Simulation summary

At the HISS level, Ge substituting for In, with extra H, close to the interface of amorphous Al2O3 with bixbyite-type In2O3(001) (3.7 Å into the bixbyite In2O3 from interface 1) (remark: one site in one model; shallow levels aren't counted) shows a charge state q of lowest formation energy for EF from VBM to CBM of bixbyite In2O3 of 2 e.